{"formula": "amorphous gallium zinc oxide with an atomic Ga:Zn ratio of 1:5", "case": "O atom (bonded to 1 Ga and 3 Zn at 1.89 to 2.08 Å), quenched sample no. 5, free of defects", "xc": "r²SCAN", "remark": "such values missed their lab check; a learned potential made the glass", "¹⁷O quadrupole coupling C_Q (eQV_zz/h) [MHz]": -3.06, "asymmetry η_Q of the quadrupole coupling tensor": 0.56}
{"formula": "interstitial H near the SiO₂/Si(110) interface", "case": "d = 0.3 Å into Si, interface 1, q = +1: bonded to 1 Si, q = -1: bonded to 1 Si, E_F at VBM of Si, referenced to H₂ molecules", "xc": "HISS", "remark": "one site in one model; its rebonding leaves an atom further out short of a bond; not checked against measurements", "E_f (q = 0) [eV]": 1.48}
{"formula": "NO* dissociation to N* and O* on the Ir(100) surface", "xc": "optB88-vdW//rev-vdW-DF2", "remark": "not checked against measurements", "reaction energy relative to isolated adsorbed species, without coadsorbate interactions [eV]": -0.66}
{"formula": "zircon-type hafnium(IV) silicate", "case": "substitutional Al impurity at the Si site next to a substitutional F impurity at the O site (Al_Si–F_O), charge 0, atom: Hf with 7 O at 2.05 to 2.28 Å and 1 F at 2.18 Å, 2.2 Å from the defect", "xc": "r2SCAN ΔSCF", "remark": "such values missed their lab check, which had only other elements; the frozen core may make Hf's shifts 10 to 20% too large", "Hf 4f core-level shift (CLS) referenced to the ideal bulk crystal [eV]": 0.28, "initial-state contribution to the Hf 4f core-level shift relative to the perfect crystal [eV]": 0.26, "final-state contribution to the Hf 4f core-level shift relative to the perfect crystal [eV]": 0.02}
{"formula": "Br-doped wurtzite CdS (P6₃mc) with Br on 2.78% of the S sites (5.5×10²⁰ cm⁻³)", "case": "ordered doping with neutral centers, lattice parameters constrained to undoped r2SCAN+rVV10 values, excluding spin-orbit coupling", "xc": "HSE06 on r2SCAN geometries", "remark": "not checked against measurements", "rms electron–impurity matrix element times supercell volume at momentum transfer 0.47 Å⁻¹, 0.85 eV from the band edge [eV Å³]": 55}
{"formula": "H-terminated AlN(0001) apart from the reaction site", "case": "reaction GaCl3(g) + NH2* → NH(GaCl2)* + HCl(g) (exchange with a surface group; the two bonds swap partners) at a surface Al atom, θ(H) = 3/4, H adsorbed on a neighbouring Al atom, in-plane cell area 1.00 nm²", "xc": "ωB97M-V//r2SCAN+rVV10", "remark": "not checked against measurements; the surface rearranged as it relaxed", "reaction energy after desorption of the gaseous product, relative to the separated reactants [eV]": -0.67}
{"formula": "monoclinic hafnium dioxide", "case": "substitutional Si impurity at the Hf site next to a substitutional W impurity at the Hf site (Si_Hf–W_Hf), lowest-energy structure taken separately for each charge", "xc": "DD-r2SCAN", "remark": "not checked against measurements", "charge-state +1 relaxation volume, Fermi level pinned to the valence band edge [Å^3]": -5.2, "relaxation volume at charge +1, Fermi level at the bottom of the conduction band [Å^3]": -4.0}
{"formula": "gas-phase reaction MoH2Cp2 + Si(OH)(NH2)3 → MoH2(OSi(NH2)3)Cp + CpH", "case": "second reactant: a molecular model of a silanol on nitride; surface modeled: silicon nitride", "xc": "ωB97M-V//ωB97X-D3(BJ)", "remark": "another of the model's groups binds in the highest saddle, which may lie too low", "Eckart tunnelling factor κ at 100 °C for the highest TS": 3.1}